Calculated properties

gaseous RhCp(vtms)(CO), name: carbonyl(cyclopentadienyl)(vinyltrimethylsilane)rhodium; binary-encounter-Bethe (BEB) theory on Hartree-Fock orbitals with an ωB97M-V threshold (remark: not checked against measurements); total electron-impact ionization cross section at 50 eV: 32.2 Å²; total electron-impact ionization cross section at 70 eV: 34.4 Å²; total electron-impact ionization cross section at 100 eV: 33.8 Å²; total electron-impact ionization cross section at 200 eV: 27.1 Å²; total electron-impact ionization cross section at 500 eV: 16.1 Å²; total electron-impact ionization cross section at 1000 eV: 9.78 Å²
α-cristobalite SiO2(101) with 4.9 single silanols per nm², band of the N-C stretch of CH2 bonded to C and N (mixed with the N-C stretch of CH3 bonded to N; the higher in wavenumber of 2 such; one mode per cell) at the reacting site after the step O-H* + Hf(NEtMe)4 → O-Hf(NEtMe)3* + HNEtMe, 1.6 nm² cell; r2SCAN+rVV10 (remark: not checked against measurements; the product may have lower forms); infrared intensity (per cell, field normal to the surface): 25 km/mol
substrate-free Hf0.5Zr0.5O2 film with a thickness of 10 cation layers, cut parallel to the (101) plane of the polar Pca21 crystal, polar axis c, Hf and Zr in alternate planes, bare; LDA on r2SCAN+rVV10 geometries (remark: not checked against measurements; it may have no barrier to the lower form; only metastable); vacuum level at the polarization's positive face minus that at its negative face: -2.54 eV
HCl-induced splitting of AlF2(H2O)-OAl(OH)2(H2O) (Al2O3 model cluster) at its Al–O bond under aqueous conditions, 3 further explicit waters, etchant at 1 mol/L, its parts already together, a path on which the metal first binds the new group; ωB97M-V/SMD//B3LYP-D4 (remark: this method missed its lab check; the metal has fewer neighbors than in many solids, so may react far more easily than its film; the metal may hold too few waters; ωB97M-V's barriers on metals are below measured ones; forms with a further bridge, which can be much lower, were left out); Gibbs energy barrier at 25 °C (largest rise from the reactants or any minimum reached first): 62.3 kJ/mol; log10 of the Eyring rate per bond in s⁻¹ (25 °C, 1 mol/L of preassociated etchant): 1.9
an extra Zn atom in amorphous Zr2Al2O7, charge +1, mean over cells' lowest sites; DFT (r2SCAN) (remark: a learned potential made the glass; charge or spin leaves the guest in some cells); Bader charge of Zn: 1.10 e; net spin moment: 1 μB
fluorinated β-Ga2O3(010), with 2.9 terminal F and 8.7 bridging F per nm², etch step *GaF2 + HCl(g) → *GaF2-Cl + H (on 1 O) (HCl splitting its H-Cl bond), at a site with one Ga that starts bonded to F at 1.75, F at 1.99, O at 1.87, O at 1.87 and O at 2.05 Å, 1.37 nm² cell; transition-state theory on rev-vdW-DF2//r2SCAN+rVV10 (remark: not checked against measurements; the surface is metastable, as it has a lower form); log10 of the rate of crossing the barrier in s⁻¹ (from the gas at 1 Torr, per free site, 25 °C): 4.6; log10 of the rate of crossing the barrier in s⁻¹ (from the gas at 1 Torr, per free site, 250 °C): 3.5; log10 of the rate of crossing the barrier in s⁻¹ (from the gas at 1 Torr, per free site, 600 °C): 3.1; log10 of the rate constant of crossing the barrier in s⁻¹ (from the adsorbed state, 25 °C): 5.3; log10 of the rate constant of crossing the barrier in s⁻¹ (from the adsorbed state, 250 °C): 8.4; log10 of the rate constant of crossing the barrier in s⁻¹ (from the adsorbed state, 600 °C): 10.0
the reaction Ti(CH3)Cp2* → Ti(CH3)(Cp)* + (Cp)* on Si/Ti-terminated C54-TiSi2(131) (axes a < b < c); rev-vdW-DF2; Ti-C distance in the transition state (breaking bond): 2.86 Å; magnitude of the transition state's imaginary frequency (rigid slab): 73 cm-1; net Bader charge on the adsorbate in the transition state: -0.19 e; zero-point correction to the forward barrier: -0.02 eV
subsurface interstitial S under the Rh(110) surface, 1.6 S atoms/nm², most stable site 2.15 to 4.3 Å deep; r2SCAN+rVV10 on rescaled rev-vdW-DF2 geometries (remark: the same calculation in rev-vdW-DF2 missed its lab check on pure metals; metastable, as a structure with a displaced host atom lies lower); absorption energy (S taken from gaseous H2S minus H2, negative if exothermic): 2.14 eV; energy relative to S on the surface: 4.68 eV
amorphous In-Ga oxide (In:Ga = 1:1), In atom (with a share of the trapped electrons; neighbours O at 2.12 and 2.22 Å; nearest metal Ga at 3.09 Å; 2.48 Å from the defect) at an O vacancy holding one H (charge -1; as H on metal; the missing O was bonded to 2 In and 1 Ga; nearest metals Ga at 1.9 Å, In at 2.3 Å, In at 2.5 Å, In at 3.6 Å and Ga at 3.7 Å); r2SCAN ΔSCF (remark: not checked against measurements; a learned potential made the glass; it may ionize in a larger cell; metals trap two of the electrons, and in HSE06 such forms are almost never as stable as charge +1; without the cell's charged background, about 0.2 eV higher per unit of positive charge); core-level In 3d binding-energy shift (relative to its element's mean in the defect-free film): -0.87 eV
intermediate in the aqueous cleavage of the In-N bond of InF2(H2O)-NHIn(OH)2(H2O) (a cluster model of InN) by H2O2 (keeping its O-O bond), 3 further explicit waters, etchant at 1 mol/L, a path on which the metal first binds the new group; at this point: with the bond whole and a new group other than water on the metal; ωB97M-V/SMD//B3LYP-D4; In-N Wiberg bond order (bond to the leaving group): 0.43; intrinsic atomic orbital charge on the central In: 1.58 e; intrinsic atomic orbital charge on the leaving N: -1.01 e
gas-phase abstraction Ru(C2H5)Cp(CO)2 + Cl → Ru(CH3CH)Cp(CO)2 + HCl; PW6B95-D3(BJ) on a saddle from the learned potential OrbMol-v2 (remark: not checked against measurements; DFT didn't confirm this saddle); transition-state electronic energy relative to the separated reactants (doublet path): -65.0 kJ/mol
cubic InAs in F-43m, #216, Mg_i defect, charge +2; DFT-PBEsol (remark: the host's gap nearly or wholly closes in this functional); on-site force constant of Mg (in any direction): 4.9 eV/Å²
gas-phase protolysis MoHCp(CO)3 + CH3OH → MoH(CH3O)(CO)3 + CpH; ωB97X-D3(BJ); Mo-C distance (reacting bond in the first reactant): 2.31 Å; Mo-C Mayer bond order (reacting bond in the first reactant): 1.96; Hirshfeld charge on the Mo in the first reactant: 0.30 e; H-O distance (reacting bond in the second reactant): 0.96 Å; H-O Mayer bond order (reacting bond in the second reactant): 0.98
hexagonal La2O3 in P-3m1, Fe on La's site, charge +1, spin 3, about Cs symmetry, nucleus: La with 7 O at 2.31 to 2.68 Å, 5.97 Å from the atom with the most spin; PBEsol on HSE06 geometries (remark: hardly checked against measurements for such a metal; not a gapped ground state in this method; the isotropic part lacks core polarization); isotropic ¹³⁹La hyperfine coupling a: -3.30 MHz; axial ¹³⁹La hyperfine coupling b (A∥ = a + 2b): 3.91 MHz
solid LiMg(hmds)3, molecular crystal, space group P-1, 2 formula units per primitive cell; rev-vdW-DF2 (remark: this method missed its lab check on differences between like compounds; this functional's sublimation energies depend on the pseudopotentials); static sublimation energy (no vibrations): 149.1 kJ/mol; sublimation enthalpy at 298 K (estimated as the static energy minus 2RT): 144.1 kJ/mol; energy to separate the crystal into unrelaxed molecules: 164.3 kJ/mol; energy change of a free molecule on relaxing from its shape in the crystal: -15.2 kJ/mol
gaseous CoF(iPr-amd)⁺, quintet, cation of: (N,N'-diisopropylacetamidinato)fluorocobalt; r2SCAN-D4//ωB97X-D3(BJ) (remark: the triplet is spin-contaminated, so the true gap may differ much; a ground state's spin is unsure); electronic energy of the triplet relative to the quintet: 0.16 eV
bimolecular oxidative-addition reaction between Pt(CH3)2(CO)(g) and GeH4(g) producing PtH(GeH3)(CH3)2(CO)(g); collision-limit rate theory on ωB97M-V//ωB97X-D3(BJ) (remark: this method missed its lab check on rates; no saddle was found, and the real rate may be far lower; a species has a lower, rearranged form; may be far slower at low pressure; the bond is only partly broken in the product); log10 of an upper bound on the rate constant in cm³ molecule⁻¹ s⁻¹ (100 °C, high-pressure limit): -9.5; log10 of an upper bound on the rate constant in cm³ molecule⁻¹ s⁻¹ (200 °C, high-pressure limit): -9.5; log10 of an upper bound on the rate constant in cm³ molecule⁻¹ s⁻¹ (300 °C, high-pressure limit): -9.4; log10 of an upper bound on the rate constant in cm³ molecule⁻¹ s⁻¹ (400 °C, high-pressure limit): -9.4
otherwise bare GaN(11-20), reaction NH3(g) + C2H5* → NH2* + C2H6(g) (exchange with a surface group; the molecule's H atom bonds to the surface group's C atom, and the rest of the molecule stays on the surface) at a surface Ga atom, a neighbouring N bears H, 1.14 nm² cell; ωB97M-V//r2SCAN+rVV10 (remark: not checked against measurements; the barrier may be largely the molecule's release from another site; the path ends above the lowest product, and the step's own rise may be far lower); overall barrier (largest rise from any state to a later one, desorption included): 2.20 eV
the reaction Ir(EtCp)(CO)2* → Ir(EtCp)(CO)* + CO* on Ir(111) precovered with 7.4 O per nm², 1.61 nm² cell; rev-vdW-DF2 (remark: the saddle has no imaginary mode on a rigid slab); Ir-C distance in the transition state (breaking bond): 3.18 Å; net Bader charge on the adsorbate in the transition state: 0.10 e; zero-point correction to the forward barrier: 0.00 eV
the reaction Al(CH3CH(CH2)CH3)3* → Al(CH3CH(CH2)CH3)2* + CH3CH(CH2)CH3* on Al-terminated θ-CuAl2(001) precovered with 1.6 Me-amd per nm², 1.83 nm² cell, Me-amd: N,N'-dimethylacetamidinate; harmonic transition-state theory on RPBE//rev-vdW-DF2 (remark: may be too fast, as any rise to the separated fragments isn't counted); log10 of the reaction probability per collision from the gas (300 °C, if the layer doesn't block it): -19.0
rock-salt MgO, B_Mg-V_O pair, charge 0, Cs symmetry, atom: the defect's B, with 2 O and 3 Mg as neighbours; DFT (r2SCAN); single-atom (Einstein) wavenumber (stiffest axis, with all other atoms held): 630 cm-1; single-atom (Einstein) wavenumber (middle axis, with all other atoms held): 595 cm-1; single-atom (Einstein) wavenumber (softest axis, with all other atoms held): 460 cm-1
Si–O bond hydrolysis of Si(OH)3-OH in water, no further explicit waters, etchant at 1 mol/L, associative path; ωB97M-V/SMD//B3LYP-D4 (remark: this method missed its lab check); Gibbs energy barrier at 25 °C (largest rise from the reactants or any minimum reached first): 139.6 kJ/mol; log10 of the Eyring rate per bond in s⁻¹ (25 °C, in pure water): -11.7
clean Ge(100)-p(2×2) with buckled dimers, C atom (in C5O5W; bonded to O and W; one of 5 alike) of reacted W(CO)6 (split into C5O5W (on Ge) and CO (on Ge)), coverage 0.78 per nm²; HSE06 ΔSCF on r2SCAN+rVV10 geometries (remark: its lab check passed, but had no case like this; other products may be lower; less sure, as electrons probably drifted into a level that the hole pulls down); core-level C 1s binding energy (from the vacuum level of the adsorbate-free surface, calibrated to one measured line): 291.41 eV
free-standing SnO2(110) (α-PbO2-type parent phase, Pbcn, No. 60, thickness of 2 cation layers), indexed on a 4.7 × 5.7 × 5.2 Å cell, bare; r2SCAN on r2SCAN+rVV10 geometries (remark: not checked against measurements); surface energy (mean of both faces): 1.4 J/m²; energy relative to the bulk rutile (P42/mnm) phase: 915.9 meV per cation; energy of the crystal that it was cut from relative to the bulk rutile (P42/mnm) phase: 50.4 meV per cation; magnitude of the difference between its faces' vacuum levels: 0.00 eV
second intermediate in the aqueous cleavage of the Ge-N bond of GeF3-NH2 (a cluster model of the oxidised surface of a nitride of Ge) by HF with H3O⁺, 3 further explicit waters, etchant at 1 mol/L, its parts already together, associative path; at this point: adduct; ωB97M-V/SMD//B3LYP-D4; Ge-N Wiberg bond order (bond to the leaving group): 0.60; intrinsic atomic orbital charge on the central Ge: 1.93 e; intrinsic atomic orbital charge on the leaving N: -0.75 e
elementary step Mo(C6H6)2(NH3)* → Mo(C6H6)2* + NH3* on the Mo/N termination of β-Mo2N(001); harmonic transition-state theory on RPBE//rev-vdW-DF2 (remark: an adsorbate's ring lies on the surface, and has nearly left its metal; no saddle, as the path falls straight to the products); log10 of the forward rate constant in s⁻¹ (200 °C): 4.1; log10 of the forward rate constant in s⁻¹ (300 °C): 6.1; log10 of the forward rate constant in s⁻¹ (400 °C): 7.3
amorphous In-Zn oxide (In:Zn = 1:1), O atom (bonded to 2 In and 2 Zn; 3.88 Å from the defect) at an O vacancy (charge +2; the missing O was bonded to 2 In and 2 Zn; nearest metals Zn at 2.4 Å, In at 2.5 Å, Zn at 2.7 Å, In at 2.8 Å and Zn at 2.9 Å); DFT (r2SCAN) (remark: not checked against measurements; a learned potential made the glass; without the cell's charged background, about 0.2 eV higher per unit of positive charge; with the core hole its sign may differ); initial-state O 1s binding-energy shift (relative to its element's mean in the defect-free film): 0.14 eV; initial-state O 1s binding-energy shift (relative to the same atom without the defect): 0.01 eV
amorphous In-Ga mixed oxide with a molar In-to-Ga ratio of 3:1, O atom (bonded to 2 In and 2 Ga; to 1 In and 2 Ga without the defect; 2.47 Å from the defect) at interstitial H (charge -1; as H on metal; nearest metals Ga at 1.7 Å, In at 2.0 Å, Ga at 2.6 Å, In at 3.6 Å and Ga at 3.7 Å); DFT (r2SCAN) (remark: such values missed their lab check; a learned potential made the glass; usually not the lowest form at this charge); quadrupole coupling C_Q of ¹⁷O: 2.97 MHz; field-gradient asymmetry η: 0.64
SiI2OH* → SiIOH* + I* on the Si-terminated (10-11) surface of hexagonal MoSi2; rev-vdW-DF2 (remark: this method missed its lab check; the barrier may be too low, as DFT didn't follow the whole path); activation barrier from the adsorbed reactant: 0.13 eV
the reaction Al(CH3CH(CH2)CH3)3* + RuCl4* → Al(CH3CH(CH2)CH3)3Cl* + RuCl3* on Al-terminated RuAl(100); harmonic transition-state theory on r2SCAN+rVV10//rev-vdW-DF2 (remark: the same calculation in rev-vdW-DF2 missed its lab check on barriers; a bond is so stretched that an adsorbate may be little more than its pieces; further bonds break past the saddle); log10 of the backward rate constant in s⁻¹ (300 °C, per site at unit coverages): 8.6
WSi2 in I4/mmm, #139, K diffusing by the vacancy mechanism, on Si's site, paired with a vacancy of Si; PBEsol on r2SCAN geometries (remark: not checked against measurements; activation energies built on it missed their lab check); migration barrier (within the (001) plane): 1.47 eV; upper bound on the migration barrier (in all three dimensions): 2.34 eV; top of the highest hop in which the guest moves (above the lowest guest-vacancy pair): 0.31 eV
decomposition of surface-bound IrCl3 to surface-bound IrCl2 and Cl on Si-terminated IrSi(011) (b < a < c) bearing an H precoverage of 12.7 per nm², 1.57 nm² cell; rev-vdW-DF2 (remark: this method missed its lab check on clean surfaces' barriers; it may split as it lands; the barrier may be too high, as the path starts above the reactants' lowest state; no saddle, and the path may rise further); energy of the proposed path's top above the adsorbed reactant: 0.98 eV